Simulation summary

amorphous InGaZnO₄ (a-InGaZnO₄), O atom (bonded to 1 In and 2 Ga; 2.84 Å from the defect) at an O vacancy holding two H (charge 0; as two H on metals; the missing O was bonded to 3 In and 1 Zn; nearest metals In at 1.8 Å, Zn at 2.0 Å, In at 2.2 Å, In at 2.6 Å and Ga at 3.5 Å) / LAK on r2SCAN geometries (remark: such values missed their lab check; a learned potential made the glass; includes a lasting rearrangement of the glass) / ¹⁷O quadrupole coupling constant (C_Q) 3.65 MHz
amorphous SiO2 with 4.1 OH per nm², band of the Hf-Cl stretch of Cl bonded to Hf (one mode per cell) at the reacting site before the step O-H* + (O)2HfCl2* → (O)3HfCl* + HCl (earlier: HfCl4 binds at O-H and loses Cl as HCl, then the grafted group loses Cl as HCl to another O-H), 1.5 nm² cell / r2SCAN+rVV10 (remark: such values missed their lab check in r2SCAN+rVV10; one small patch, and a learned potential made the glass; less sure, as it couples to atoms that were held) / vibrational frequency in the harmonic approximation 397 cm-1 / harmonic wavenumber with deuterium substituted for hydrogen 399 cm-1
monoclinic HfO2 (space group P21/c), Sc on Hf's site, charge 0, spin 1/2, about C1 symmetry / r2SCAN on HSE06 geometries (remark: a lower, rearranged state exists) / total spin population on the Hf atoms -0.04 electrons / total spin population on the O atoms 1.05 electrons / total spin population on the Sc atoms -0.01 electrons
silicon-I, Sn–vacancy pair, charge 0, spin 1, about D3d symmetry / PBEsol on HSE06 geometries (remark: the ground state is unsure) / total spin population on the Si atoms 1.97 electrons / total spin population on the Sn atoms 0.03 electrons
the gas-phase dissociation Ti(tBu)Cl3⁺ → Ti(tBu)Cl2 + Cl⁺ / ωB97M-V//ωB97X-D3(BJ) (remark: not checked against measurements; the ion is at best metastable) / dissociation energy at 0 K 8.58 eV
the gas-phase reaction GeEt4 + H2S → GeEt3(SH) + C2H6 / r2SCAN-D4//PBE0-D3(BJ) (remark: not checked against measurements) / reaction enthalpy ΔHr at T = 298 K -78.8 kJ/mol
V_O in a-In-Ga-Zn-O (In:Ga:Zn = 4:1:1), 174-atom sample no. 1, Fermi level at the conduction band minimum, against ½O2 / r²SCAN (remark: a learned potential made the glass; not checked against measurements; corrected for the glass's own relaxation) / site-minimum formation energy, charge +2 1.14 eV
Si DB backed by three Si atoms near the Si(001)/Al₂O₃ interface, 0.9 Å into the Si from interface 1, the upper (001) face of Si against Al2O3 / HSE (remark: one site in one model; this method failed its lab check) / 0/-1 trap level above the valence band edge of amorphous Al₂O₃ 2.78 eV / Ec − E(0/-1), amorphous Al₂O₃ 2.66 eV